At the PBEsol on HSE06 geometries level, a scandium-on-hafnium substitution adjacent to a scandium-on-hafnium substitution in HZO (HfZrO4) (Pc) (polar orthorhombic phase, Hf and Zr in alternate (001) planes, charge -1, spin 1/2, about C1 symmetry, nucleus: Sc with 7 O at 2.11 to 2.31 Å, part of the defect, 2.15 Å from the atom with the most spin) (remark: not checked against measurements; this charge is never the stable one; the sign means little, as η is near 1) shows a quadrupole coupling eQVzz/h of ⁴⁵Sc of -10.1 MHz.
According to r²SCAN on HSE06 geometries, a hydrogen interstitial adjacent to a scandium-on-hafnium substitution in monoclinic hafnium oxide (charge +1, spin 1/2, about C1 symmetry, nucleus: Sc with 7 O at 2.10 to 2.27 Å and 1 H at 2.27 Å, part of the defect, 2.27 Å from the atom with the most spin) (remark: not checked against measurements) has a quadrupole coupling eQVzz/h of ⁴⁵Sc of 10.2 MHz.